YbNi2P2 (space group I4/mmm) by HSE06 -> computed band gap 0.00 eV